{"compound": "AlPtHf", "space_group": "P-62m", "method": "DFT (r2SCAN)", "D_calc [g/cm³]": 12.80, "energy above the convex hull of competing phases [meV atom⁻¹]": 7, "cohesive energy of the solid [eV per atom]": 6.35, "N(E_F) [per eV per atom]": 0.65}
{"compound": "PbY3C", "space_group": "Pm-3m", "method": "DFT (r2SCAN)", "mean atomic volume [Å^3/atom]": 23.6}